Calculations on TiPtGe2 [Pmc21] with PBE yield an atomic volume of 17 Å³/atom. Calculations on the (11-20) surface plane of MgAu2PbSn2 [R3m] (4.6 Å slab) with PBEsol yield a nearest-neighbor distance averaged over all atoms of 2.734 Å, a z_max − z_min of the slab's atomic positions of 3.248 Å and a smallest interatomic separation of 2.620 Å. Calculations on the (010) surface plane of PtNiSi2 [Pmc21] (11.7 Å slab) with PBEsol (remark: doubtful: it includes the strain energy of another functional's geometry) yield an E_surf of 2.4 J/m². In experiments on SiO2 (amorphous, fused silica), the band gap is 9.0 eV (298 K). Calculations on SiO2 [P1] with HSE06 yield a calculated widest gap in the density of states around E_F of 7.461 eV and a calculated energy separation between the highest filled and lowest empty states of 7.461 eV. With PBE, we obtain for the (001) surface plane of RuFe2 [Fmmm] (18.7 Å slab) a density of states N(E) averaged over approximately E_F ± 0.2 eV of 1.190 states/eV per atom, a degree of spin polarisation around E_F of 8.13 % and a maximum spin magnetic moment on a single atom of 2.798 μ_B. With HSE03, we obtain for the point defect Si_Sb (site 2 of 2) in a sheet of BiSb3O4Br4 (1 out of 6) a calculated widest gap in the density of states around E_F of 1.834 eV and a calculated energy separation between the highest filled and lowest empty states of 0.000 eV. Calculations on LaNiZn [P-62m] with PBEsol yield an atomic volume of 19 Å³/atom. With PBE+D3, we obtain for the (010) surface plane of monoclinic KO3Cl (16.8 Å slab) an electron affinity (EA) of 2.0 eV. Calculations on the (110) surface plane of Li2PtSb [F-43m] (9.0 Å slab) with SevenNet-l3i5 (machine-learned potential) yield an E_surf of 0.5 J/m². With PBEsol, we obtain for the (110) surface plane of Hf4NbC5 [I4/mmm] (9.1 Å slab) an E_vac − E_F of 3.9 eV. Calculations on the (11-20) surface plane of GaAl3Sb4 [R3m] (6.6 Å slab) with PBE yield an E_surf of 0.5 J/m². Calculations on the (11-20) surface of GaAlP2 [P3m1] (11.5 Å film) with PBEsol yield an E_vac − E_VBM of 5.6 eV. With rev-vdW-DF2, we obtain for the point defect As_S in WMoSTe3 [P3m1] (1 out of 4) an a-axis lattice constant of 3.457 Å, a length of lattice vector c of 13.53 Å, an average distance from the impurity site to the 3 nearest atoms of 2.566 Å and a volumetric strain based on volume per atom of 0.227 %. Calculations on a sheet of 3R-WS2 [R3m] (3 layers) with optB88-vdW yield a cleavage energy E_cl of 0.4 J/m². Calculations on a neutral Zn vacancy (site 1 of 3) in CdZn3O4 [P3m1] (32-atom cell) with PBEsol (remark: doubtful: the moment doesn't fit the electron count, so bands are partly filled on this k-mesh) yield a total spin magnetic moment of the cell of 1.776 μ_B and a maximum spin magnetic moment on a single atom of 0.308 μ_B. With RPBE, we obtain for a (111)-oriented slab of NiCu2 (ca. 13 Å thick, outermost copper exchanged for platinum) a net magnetization of 0.2 μB per atom. Experimentally, Ru (P63/mmc) has a work function of 4.75 eV. With revPBE, we obtain for the (111) surface plane of fcc ruthenium (19.8 Å slab) an E_vac − E_F of 4.8 eV. With MACE-MPA-0 (machine-learned potential), we obtain for HfZrTi2O8 [Pm] (remark: doubtful) a bulk modulus B_0 of 111 GPa. Calculations on the point defect I_S (next to 1 Cd and 3 Hg) in CdHgS2 [R3m] (1 out of 14) with r2SCAN yield a substitution energy of 0.5 eV. With PBEsol, we obtain for the (001) surface of TaNb2C3 [I4/mmm] (20.0 Å film) an E_surf of 1.7 J/m². Calculations on Na3LiH8N4 [C2] with PET-OMAD-S (machine-learned potential) yield a θ_D^el of 306.8 K. Calculations on the (110) surface plane of B2 HfRu [Pm-3m] (13.8 Å slab) with PBE yield a nearest-neighbor distance averaged over all atoms of 2.753 Å, a z_max − z_min of the slab's atomic positions of 11.48 Å and a smallest interatomic separation of 2.656 Å. Calculations on Ti2Pt2GeSi [R3m] with PBE yield an average electron effective mass of 0.54 m₀. Calculations on the point defect Al_Sb^{0} (next to 4 Ga) in Ga2AlSb3 [P3m1] (vs. pure elements, 24 atoms/cell) with PET-OMat-S (machine-learned potential) yield a defect formation enthalpy ΔH_f of 1.3 eV. With LDA, we obtain for the (10-10) surface plane of MgZnO2 [R-3m] (3.5 Å slab) an E_surf of 2.1 J/m². With r2SCAN, we obtain for the (110) surface plane of FeCoPd2 [Pmmm] (8.8 Å slab) a density of states N(E) averaged over approximately E_F ± 0.2 eV of 0.700 states/eV per atom, a degree of spin polarisation around E_F of -56.32 % and a maximum spin magnetic moment on a single atom of 3.334 μ_B. Calculations on MnFeNi2 [I-4m2] with MACE-MPA-0 (machine-learned potential) yield a single-crystal elastic constant C44 of 115.5 GPa. With PBE, we obtain for HfTiS4 [Pc] a formation energy from the elements of -1.3 eV atom⁻¹. Calculations on the (11-20) surface plane of Hg3STe2 [P3m1] (8.9 Å slab) with HSE06+D3(BJ) (remark: doubtful: the cells may differ in a second way, such as a distortion that only some of them made, so their differences needn't come from the stated change) yield a calculated minimum vertical band gap of 1.361 eV. With PET-OMat-S (machine-learned potential), we obtain for the (11-20) surface plane of Mg3SSeTe [P3m1] (10.6 Å slab) an E_surf of 0.3 J/m². With PET-OMat-S (machine-learned potential), we obtain for the point defect Nb_W^{0} in NbWS2Se2 [P3m1] (vs. pure elements, 24 atoms/cell) (remark: doubtful: it includes the strain energy of another functional's geometry) a defect formation enthalpy ΔH_f of -1.0 eV. Calculations on a neutral Ta vacancy (14-fold site) in Zr2Ta3 [R-3m] (35-atom cell) with PBEsol yield an average nearest-neighbor outward relaxation at the defect site of -0.152 Å and a largest displacement magnitude among host-lattice atoms of 1.409 Å.